First-principles data

PET-OMAD-S (machine-learned potential) predicts that SnHfS3 in Pnma has a ΔHf of -1.2 eV/atom.

r²SCAN gives Ag2Zn2Sn in P4/mbm a ΔHf of 0.1 eV/atom.

GGA-PBEsol gives Ti2TaMn3 in P4/mmm, No. 123 a ΔHf of -0.3 eV/atom.

r2SCAN+rVV10 gives LaCoC in P2_1/c, No. 14 a ΔHf of -0.3 eV/atom.